Simulation summary

Formula	Symmetry	Case	Functional	Remark	Workfunction [eV]
FePd₂O₆	P3̄1m	sheet, 3 layers	r²SCAN	-	7.2
Ba3Al2Sn2	-	(100) film, about 11 Å thick, with Cd for the outermost Al	r²SCAN	-	3.1
V3Mo2Rh	P4/mmm	(101) surface, 5.7 Å film	HISS	-	3.6
Fe₅Ga	Cmmm	(100) surface, 5.9 Å film	GGA-PBEsol	-	4.9
Ag2Te3S	Cc	(010) surface, 6.0 Å film	GGA-PBEsol	-	4.6
ordered LaSe₀.₈S₀.₂	I4/mmm	(110) surface, 6.0 Å film	mBEEF	-	2.7
Zr₅Ru₄Ni	P4/mmm	(101) surface, 9.5 Å film	HSE06	-	3.6
YFeCrSi₂	I4̄m2	(100) surface, 7.7 Å film	WC	-	3.9
CaAuAgIn	F4̄3m	(110) surface, 7.3 Å film	GGA-PBEsol	-	3.6
Ca₂RhZn₃	-	(10-10) film, about 9 Å thick (on the ordered crystal's own axes), with Ba for the outermost Ca	GGA-PBEsol	-	2.0
LaTaSi₃	-	(11-20) film, about 9 Å thick (on the ordered crystal's own axes), with Sn for the outermost Si	N12	-	3.8
MgZrSb₂	P3̄m1	(101̄0) surface, 14.1 Å film	r2SCAN+SOC	-	4.8
NiCu₃Al₃	R3m	(112̄0) surface, 6.7 Å film	HSE06	-	4.4
Ta₁₀Nb	-	(001) film, about 7 Å thick ({510} on the underlying cubic axes)	GGA-PBEsol	-	3.9
Nb₅Cr₄Al	P4/mmm	(110) surface, 8.8 Å film	GGA-PBEsol	-	4.6
LaIrGe	-	(001) film, about 10 Å thick (on the ordered crystal's own axes), with Sc for the outermost La	HSE06	-	4.2
La₈CuSn₂	P1̄	(010) surface, 19.3 Å film	GGA-PBEsol	-	3.2
Ta₂Nb₂CN	P3m1	(112̄0) surface, 6.2 Å film	r²SCAN	-	3.4
Sc₄CoSb	C2/c	(010) surface, 12.2 Å film	SCAN+rVV10	-	3.5
inverse Heusler Mn₂FeGa	F4̄3m	(110) surface, 4.0 Å film	HSE06	doubtful	4.3
SrMgLaIn	P4mm	(110) surface, 5.6 Å film	r²SCAN	-	2.8
HfIn₂	I4₁/amd	(001) surface, 20.1 Å film	GGA-PBEsol	-	3.9
La₂Pd₂Te	P4/mbm	(100) surface, 7.8 Å film	mBEEF	-	2.7
Hf4AuS8	F-43m	(001) surface, 15.6 Å film	r²SCAN	-	4.4
Hf₂Pt₂InSb	I4̄2d	(110) surface, 6.7 Å film	r²SCAN	-	4.3
CeC₂	-	(110) film, about 10 Å thick, with La for the outermost Ce	GGA-PBEsol	-	2.7
GaO	P41212	(001) surface, 6.7 Å film	r2SCAN+SOC	-	5.7
SrNi4P2	Cmmm	(110) surface, 14.9 Å film	r2SCAN+rVV10	-	4.5
BaLaAu₄	I4̄m2	(100) surface, 6.3 Å film	HSE06	-	3.3
NbNiSi	Pnma	(001) surface, 10.5 Å film	r²SCAN	-	4.1
Sc3Ru2Ir	P-3m1	(10-10) surface, 7.8 Å film	vdW-DF	-	3.2
BiSbSeTe2	-	neutral Sb vacancy (site 3 of 3) in a sheet, 30-atom cell	MGGAC	doubtful: the cell, or its vacuum, may be too small for this result	5.6